Calculated properties

Within DFT (PBEsol), perovskite KMgF3 ((001) biaxial strain, ε∥ = +2.4%, ε⊥ = 0) is found to have a half-trace of the in-plane stress tensor (compression negative) of 3.755 GPa.
half-Heusler ScAuSn was studied in DFT (PBEsol), where its G_Hill equals 49.27 GPa, its Young's modulus E in the Hill approximation equals 127.3 GPa, its second-order elastic constant C11 equals 150.6 GPa, its second-order elastic constant C12 equals 77.59 GPa, its second-order elastic constant C44 equals 60.25 GPa and its VRH Poisson's ratio equals 0.292.